DFT (r2SCAN) run on tetragonal barium metaphosphate (I-42d) finished: total magnetic moment per atom = 0.00 Bohr magnetons per atom
r2SCAN+D4 run on triclinic NH4PCl4 (P1) finished: total magnetic moment per atom = 0.00 Bohr magnetons per atom
DFT (r2SCAN) run on monoclinic CdMgK2Br6 (P2_1/m) finished: total magnetic moment per atom = 0.00 Bohr magnetons per atom
r2SCAN+rVV10 run on cubic PbEuLi2 (Fm-3m) (remark: the magnetic order is undecided) finished: total magnetic moment per atom = 0.00 Bohr magnetons per atom
DFT (r2SCAN) run on rhombohedral FeCo3S8 (R-3) finished: total magnetic moment per atom = 0.25 Bohr magnetons per atom
r2SCAN+rVV10 run on tetragonal calcium selenogallate (I-4) finished: total magnetic moment per atom = 0.00 Bohr magnetons per atom
DFT (r2SCAN) run on rhombohedral Zr2CAs (R-3m) finished: total magnetic moment per atom = 0.00 Bohr magnetons per atom
DFT (r2SCAN) run on Tl2PtS2 (Immm) finished: total magnetic moment per atom = 0.00 Bohr magnetons per atom
DFT (r2SCAN) run on tetragonal In2Pt8P (P4/mmm) finished: total magnetic moment per atom = 0.00 Bohr magnetons per atom
DFT-PBE run on orthorhombic Zn4Ni4La3 (Immm) finished: total magnetic moment per atom = 0.00 Bohr magnetons per atom
DFT (r2SCAN) run on Ag2PbSiS4 (I-42m) finished: total magnetic moment per atom = 0.00 Bohr magnetons per atom
DFT (r2SCAN) run on Sc2Pb (Pnma) (remark: the magnetic order is undecided) finished: total magnetic moment per atom = 0.00 Bohr magnetons per atom
r2SCAN+U run on monoclinic ThFeI4Cl2 (C2/c) (remark: the magnetic order is undecided) finished: total magnetic moment per atom = 0.00 Bohr magnetons per atom
PBE+U run on triclinic Fe3CuLa4O12 (P-1) finished: total magnetic moment per atom = 0.15 Bohr magnetons per atom
DFT-PBE run on orthorhombic GaRhMoNb5 (Pmm2) finished: total magnetic moment per atom = 0.00 Bohr magnetons per atom
r2SCAN+D4 run on trigonal MoYBr6 (P321) finished: total magnetic moment per atom = 0.00 Bohr magnetons per atom
DFT (r2SCAN) run on orthorhombic IrSr2BaO5 (Immm) (remark: the magnetic order is undecided) finished: total magnetic moment per atom = 0.00 Bohr magnetons per atom
DFT (r2SCAN) run on tetragonal Mn4CsAs3 (P4/mmm) finished: total magnetic moment per atom = 0.00 Bohr magnetons per atom
DFT (r2SCAN) run on LiMoB4 (P6/mmm) finished: total magnetic moment per atom = 0.00 Bohr magnetons per atom
r2SCAN+U run on tetragonal cobaltous chloride (I-42d) finished: total magnetic moment per atom = 0.00 Bohr magnetons per atom
DFT (r2SCAN) run on Cu3Tc4O12 (Im-3) finished: total magnetic moment per atom = 0.06 Bohr magnetons per atom
DFT (r2SCAN) run on cubic PtMgGe (F-43m) finished: total magnetic moment per atom = 0.00 Bohr magnetons per atom
DFT (r2SCAN) run on Ti3MnRh2Si3 (Amm2) finished: total magnetic moment per atom = 0.13 Bohr magnetons per atom
DFT (r2SCAN) run on tetragonal Rb3N2Br9 (P4/mmm) finished: total magnetic moment per atom = 0.00 Bohr magnetons per atom
DFT-PBE run on tetragonal Mn2ZrSi2 (I4/mmm) finished: total magnetic moment per atom = 0.78 Bohr magnetons per atom
DFT (r2SCAN) run on tetragonal Re4Sr11O24 (I4_1/a) (remark: the magnetic order is undecided) finished: total magnetic moment per atom = 0.05 Bohr magnetons per atom
r2SCAN+U run on orthorhombic VNaCl3 (Cmcm) finished: total magnetic moment per atom = 0.00 Bohr magnetons per atom
DFT (r2SCAN) run on monoclinic Pd2Gd5 (C2/c) finished: total magnetic moment per atom = 5.71 Bohr magnetons per atom [expt.: Pd2Gd5 (Fd-3m): saturation moment per atom = 4.93 μB]
r2SCAN+D3 run on Na2LuSbTe4 (P2/m) finished: total magnetic moment per atom = 0.00 Bohr magnetons per atom
r2SCAN+rVV10 run on CaCdSb2 (Imm2) finished: total magnetic moment per atom = 0.00 Bohr magnetons per atom
DFT-PBE run on VMo4B14 (R-3m) finished: total magnetic moment per atom = 0.00 Bohr magnetons per atom
DFT-PBE run on monoclinic TiLu2O5 (C2/c) finished: total magnetic moment per atom = 0.00 Bohr magnetons per atom